Simulation summary

The band of the C-H stretch of CH3 bonded to N (the lower in wavenumber of 2 such; 2 modes per cell) at the reacting site after the step N-H* + SiMe3(NMe2) → N-SiMe2(NMe2)* + CH4 on β-Si3N4(0001) with 6.0 NH2 and 6.0 NH per nm² (1.5 nm² cell) was studied in r2SCAN+rVV10 (remark: such values missed their lab check in r2SCAN+rVV10; the product may have lower forms), where its intensity-weighted average harmonic wavenumber equals 2926 cm⁻¹, its Morse-estimated fundamental ν01 equals 2800 cm⁻¹ and its harmonic freq. (deuterated, H → D) equals 2110 cm⁻¹.
Within rev-vdW-DF2, the band of the symmetric Si-O stretch of OH bonded to Si (mixed with the bend of OH bonded to Si; motion of the slab's own bonds; one mode per cell) on OSiMe3/OH-terminated a-SiO₂ (2.1 and 2.1 groups/nm², respectively) (lateral cell size 1.5 nm²) (remark: such values missed their lab check in r2SCAN+rVV10; one small patch, and a learned potential made the glass) is found to have a harm. freq. of 932 cm⁻¹.
The band of the rock of GeH2 bonded to two Ge (one mode per cell) at the reacting site before the step H* + H* → H2(g) (with both atoms from the first of two neighbouring top atoms that aren't dimerised (GeH-H and GeH-H); each site atom also has an outer H) on H-passivated Ge(001)-2×1 (lateral cell size 2.6 nm²) was studied in GGA-PBEsol, where its harm. freq. equals 310 cm⁻¹.
Al-site Ca adjacent to a H interstitial in α-aluminum oxide in No. 167 (charge 0, C1 symmetry, local vibrational mode: the 2nd highest of 2, a bend or wag of H across its bond to O) was studied in HSE06 at r2SCAN's lattice, where its harm. freq. equals 1206 cm⁻¹.
Within r²SCAN, a B substitutional adjacent to a N substitutional in diamond cubic silicon in No. 227 (charge 0, C3v symmetry, local vibrational mode: the 2nd highest of 2, 2-fold degenerate) is found to have a harm. freq. of 660 cm⁻¹, a harmonic wavenumber for a supercell of 64 lattice sites with single-k-point sampling of 655 cm⁻¹ and a localised-mode wavenumber in the harmonic approximation for ¹⁵N rather than ¹⁴N on the defect's N site of 642 cm⁻¹.
Within r²SCAN, Hf-site Y adjacent to a H interstitial in monoclinic hafnia in No. 14 (charge 0, C1 symmetry, local vibrational mode: the 2nd highest of 2, a bend or wag of H across its bond to O) is found to have a harm. freq. of 905 cm⁻¹ and a harmonic wavenumber after ¹⁶O → ¹⁸O isotopic substitution of one oxygen atom 0.98 Å from the defect's hydrogen of 902 cm⁻¹.
Si-site Ga adjacent to a H interstitial in zinc-blende Si₀.₅Ge₀.₅ (an ordered alloy, charge 0, Cs symmetry, local vibrational mode: the 3rd highest of 4 found about its light atoms, mostly of atoms other than the defect's H, in a phonon gap) was studied in HSE06 at r2SCAN's lattice (remark: its lab check passed, but had no case like this), where its harmonic wavenumber for a supercell of 64 lattice sites with single-k-point sampling equals 296 cm⁻¹.
Interstitial C next to interstitial H in C in Fd-3m (charge -1, Cs symmetry, local vibrational mode: the 4th highest of 7 found about its light atoms, a bend or wag of H across its bond to C) was studied in r²SCAN, where its harm. freq. equals 1738 cm⁻¹.